First-principles data

DFT (PBEsol) predicts that Cd2PI [P3m1] has an a of 4.349 angstrom, a c-axis lattice parameter of 7.561 angstrom, a D_calc of 5.131 g cm⁻³, an average nearest-neighbour interatomic distance of 2.593 angstrom and a closest atom–atom distance of 2.441 angstrom.
HSE06@PBE gives a (001) slab of ordered Mg0.5Zn0.5O [I41/amd, No. 141] (8.6-Å-thick slab) a theoretical bandgap of 2.95 eV. Experiment gives Mg0.5Zn0.5O (alloy) a band gap of 4.5 eV (film).
DFT (PBEsol) gives the (110) surface of MoFePt2 [P4/mmm] (3.8 Å film) an average nearest-neighbour interatomic distance of 2.528 angstrom, a film thickness (nucleus to nucleus) of 1.858 angstrom and a closest atom–atom distance of 2.498 angstrom.
r2SCAN meta-GGA predicts that a film, in (001) orientation, of LaC2 (lanthanum carbide) (thickness ≈ 13 Å, I substituted for the outermost C) has a theoretical bandgap of 0.00 eV.
DFT (PBE) gives SnPbSe2 [R-3m, No. 166] an average volume per atom of 28.8 Å^3/atom.
r2SCAN meta-GGA predicts that AlIn7As6Sb2 [Pm, No. 6] has an a of 7.570 angstrom, a cell length b of 4.357 angstrom and a c-axis lattice parameter of 14.48 angstrom.
DFT (PBEsol) predicts that a neutral tin vacancy defect (site 2 of 3) in Sn3GeSi2N8 [Pm, No. 6] (supercell of 28 atoms) has a total spin moment per cell of 4.001 μ_B.
DFT (PBE) gives CdSnSb2 [R3m] an average volume per atom of 36.3 Å^3/atom.
rSCAN predicts that a chlorine-for-oxygen substitution (site 1 of 2) in ordered Ga0.5Al1.5O3 [R3, No. 146] (1-in-24 replacement) (remark: doubtful: it includes the strain energy of another functional's geometry) has an energy of substitution of 8.17 eV.
DFT-LDA predicts that AlIn2As2Sb [Imm2, No. 44] (remark: doubtful: the gap is so narrow that the bands may be crossed or inverted) has a theoretical min. direct gap of 0.035 eV.
DFT (PBEsol) predicts that a (11-20) slab of MoVN2 [P-6m2, No. 187] (4.2-Å-thick slab) has a work function of 4.39 eV.
AM05 gives a titanium-for-scandium substitution in ScAlO3 (scandium orthoaluminate) [R32, No. 155] (1-in-8 replacement) (remark: doubtful: it includes the strain energy of another functional's geometry) an energy of substitution of 1.96 eV.
DFT (PBE) predicts that Ga5AlP6 [P31m, No. 157] has an average volume per atom of 20.9 Å^3/atom.
DFT-LDA predicts that the (101) surface of ZrO2 [P42/nmc] (11.8 Å film) (remark: doubtful: it includes the strain energy of another functional's geometry) has a surface energy γ of 1.37 J/m^2. As measured, ZrO2 (tetragonal, P42/nmc) has a mean surface energy of 0.9 J/m² (nanostructure, surface enthalpy, nanocrystalline samples, area from XRD crystallite size, oxide melt solution calorimetry).
HSE06@PBE gives a freestanding sheet of ZrHf2Se6 [P-31m, No. 162] (3L) a theoretical min. direct gap of 2.038 eV.
PBE+D3(BJ) predicts that In2TeSe [R3m] has a stiffness matrix element C44 of 11.03 GPa.
MACE-MPA-0+D3(BJ) (machine-learned potential) gives a sulfur-for-phosphorus substitution in Ga4AsPSb2 [Pm, No. 6] (1-in-4 replacement) an energy of substitution of -0.24 eV.
DFT (PBEsol) gives ordered AlAs0.25P0.75 [P-43m, No. 215] a m_e* of 0.29 m_0.
DFT (PBE) predicts that IrWO4 [Cmmm, No. 65] has an average DOS within approximately ±0.2 eV of the Fermi level of 0.278 states/eV per atom, an isotropic shear modulus μ (Hill approximation) of 92.41 GPa, a Young's modulus E in the Hill approximation of 248.2 GPa, a ν_VRH of 0.343, a polycrystalline longitudinal sound velocity of 5.995 km s⁻¹ and a transverse sound velocity v_t of the polycrystalline aggregate of 2.933 km s⁻¹.
DFT (PBEsol) gives an yttrium-for-zirconium substitution (site 2 of 2) in ordered Hf0.25Zr0.75O2 [Pmm2, No. 25] (1-in-6 replacement) a theoretical widest band gap in the vicinity of the Fermi level of 4.058 eV and a theoretical HOMO-LUMO gap of 0.000 eV.
DFT-LDA gives the (11-20) surface of VGe2Sb [R3m] (5.5 Å film) a work function of 4.37 eV.
DFT (PBEsol) predicts that a neutral aluminum vacancy defect (site 6 of 6) in Al6PAs5 [P3m1, No. 156] (supercell of 48 atoms) (remark: doubtful) has a total spin moment per cell of 0.998 μ_B.
DFT (PBEsol) gives a (010) slab of NiCoGeSi [Pmc21, No. 26] (17.5-Å-thick slab) an average DOS within approximately ±0.2 eV of the Fermi level of 0.358 states/eV per atom.
DFT (PBEsol) gives Ti2HfSi3O12 [P1, No. 1] a D_calc of 3.106 g cm⁻³, an average nearest-neighbour interatomic distance of 1.681 angstrom, an a of 5.423 angstrom, a cell length b of 5.860 angstrom, a c-axis lattice parameter of 9.269 angstrom and an average nearest-neighbor distance around Ti (CN = 4) of 1.805 angstrom.
CHGNet 0.3.0 (machine-learned potential) gives a (10-10) slab of Ti2ZrC3 [P-3m1, No. 164] (11.0-Å-thick slab) a surface energy γ of 2.79 J/m^2.
PET-OMat-S (machine-learned potential) gives Sn substituting for Sb in In3P2Sb [P3m1] (1 in 4) an energy of substitution of 0.50 eV.
r2SCAN meta-GGA gives a (100) slab of Nb2CN [Imm2, No. 44] (6.0-Å-thick slab) a work function of 4.00 eV.
DFT (PBE) gives a (001) slab of pyrite-type palladium diarsenide (12.2-Å-thick slab) an average DOS within approximately ±0.2 eV of the Fermi level of 0.313 states/eV per atom.
PBEsol+D3(BJ) predicts that a (11-20) slab of ordered CaSe0.5Te0.5 [R-3m, No. 166] (8.7-Å-thick slab) has an E_vac − E_CBM of 2.72 eV.
SCAN gives a (11-20) slab of ZnHgSeTe [P3m1, No. 156] (10.8-Å-thick slab) an E_vac − E_CBM of 4.53 eV.
DFT (PBEsol) gives the (010) surface of WSiGe [Pmmn] (4.0 Å film) an average DOS within approximately ±0.2 eV of the Fermi level of 1.115 states/eV per atom.
r2SCAN meta-GGA predicts that a freestanding sheet of CrOCl (chromium(III) oxide chloride) [Pmmn, No. 59] (3L) has an ionization potential (IP) of 6.42 eV.